{"compound": "dissociative electron attachment to gas-phase SeCl(NH2) yielding Se(NH2)⁻ + Cl", "method": "r2SCAN-D4//ωB97X-D3(BJ)", "remark": "not checked against measurements", "thermodynamic threshold energy at 0 K [eV]": 1.33}